Simulation summary

Formula & System & Theory & Remark & Result \\
\hline
rutile TiO2 with 4 Ti replaced by Si in a supercell of 8 formula units & Cm (No. 8), one SQS, σ_ij = 0, ideal rutile frame with a ≤ b & DFT-LDA & the same calculation in r2SCAN+rVV10 missed its lab check; the cell is polar, so this may be a frozen ferroelectric's response; undoped rutile TiO2 comes out much too soft & soft-mode frequency along a 207 cm-1; soft-mode frequency along b 207 cm-1; soft-mode frequency along c 282 cm-1; soft-mode share of the ionic permittivity along a 0.18; soft-mode share of the ionic permittivity along b 0.18; soft-mode share of the ionic permittivity along c 0.14 \\
a-Al2O3 with an OH site density of 7.2 sites/nm² & reaction O-[C3H9Si]* + MoOCl4 → O-MoOCl3* + [C3H9Si]Cl at a full inhibitor layer of (dimethylamino)trimethylsilane (bound by SiMe3(NMe2) + H* → SiC3H9* + C2H7N; 2.7 per nm²), less one molecule per cell,, A = 1.11 nm², P = 10 Pa & transition-state theory on r2SCAN+rVV10 & not checked against measurements; one patch of a glass that a learned potential made; the slab has a lower form; with estimated vibrations & log10 of the net rate per site in s⁻¹, ignoring competing reactions (250 °C) -3.1; log10 of the net rate per site in s⁻¹, ignoring competing reactions (400 °C) -2.5; log10 of the net rate per site in s⁻¹, ignoring competing reactions (550 °C) -2.2 \\